formula; system; theory; remark; result
elementary step CHCHCHCO* + O* → CCHCHCO* + OH* on Rh(111); -; rev-vdW-DF2; not checked against measurements; reaction energy at infinite separation of the adsorbed species -0.01 eV
amorphous HfO2 with 6.7 OH/nm²; "reaction O-H* + Hf(OtBu)4 → O-Hf(OtBu)3* + tBuOH (Hf(OtBu)4 = tetrakis(tert-butoxo)hafnium) at a full inhibitor layer of butanethiol (bound by BuSH + OH* → C4H9S* + H2O; 3.3 per nm²), less one molecule per cell,, surface cell area 1.19 nm²"; rev-vdW-DF2//r2SCAN+rVV10; "not checked against measurements; one patch of a glass that a learned potential made; the separated products may be too high"; ΔE, separated reactants → separated products -0.48 eV
the reaction TiBr4* + AlCl3* → AlBrCl3* + TiBr3* on Al-terminated Al3Ti(110); -; r2SCAN+rVV10//rev-vdW-DF2; "this method puts whole depositions too far uphill; may include the slab's own magnetism; the program warned about an electronic state"; reaction energy at infinite separation of the adsorbed species 0.96 eV
reaction Ti(N(CH3)2)4* → Ti(N(CH3)2)3* + N(CH3)2* on Si-terminated C54-TiSi2(111) precovered with 8.8 Si per nm²; supercell area of 1.82 nm²; rev-vdW-DF2; "this method puts whole depositions too far uphill; the surface itself rearranges; the search may have missed a lower arrangement of the layer"; reaction energy at infinite separation of the adsorbed species -0.66 eV
reaction (Cp)* → cyclo[CCHCHCHCH]* + H* on Ni/Si-terminated NiSi(010) (axes b < a < c); -; RPBE//rev-vdW-DF2; not checked against measurements; reaction energy at infinite separation of the adsorbed species 0.30 eV
(0001) face of 4H-SiC with a single hydrogen atom on every outermost silicon; reaction Si-H* + RuO4 → Si-(RuO4·H)*, surface cell area 0.98 nm²; r2SCAN+rVV10; "not checked against measurements; on the hexagonally stacked one of this polytype's two terraces"; reaction energy from the separated reactants to the adsorbed products -3.00 eV
decomposition of adsorbed Rh(CH3C(CH2)CH3)(PF3)2 to adsorbed Rh(PF3)2 and CH3C(CH2)CH3 species on the Al/Rh-terminated (110) surface of RhAl; -; RPBE//rev-vdW-DF2; "this method puts whole depositions too far uphill; a bond is so stretched that an adsorbate may be little more than its pieces"; reaction energy at infinite separation of the adsorbed species -0.46 eV
model SiOCH: methylated a-SiO2, 2.8 Si-CH3 nm⁻², 1.4 OH nm⁻²; "reaction [CHO2]* + Ru(EtCp)2 → EtCp* + [CHO2]Ru(EtCp) (Ru(EtCp)2 = bis(ethylcyclopentadienyl)ruthenium) at a full inhibitor layer of HCOOH (bound by HCOOH + OH* → CHO2* + H2O; 1.4 per nm²), surface cell area 1.45 nm²"; HSE06-D3(BJ)//r2SCAN+rVV10; "not checked against measurements; one patch of a glass that a learned potential made; the slab may have a lower form"; "reaction energy from the separated reactants to the adsorbed products 1.87 eV; ΔE, separated reactants → separated products 2.67 eV"